First-principles data

## Sn2Pb3Si3 (space group Amm2)
WC results
density of states within about 0.2 eV of the Fermi energy: 0.144 states/eV per atom

## Ag2AuSb4 (space group C2/m)
HISS results
density of states within about 0.2 eV of the Fermi energy: 0.420 states/eV per atom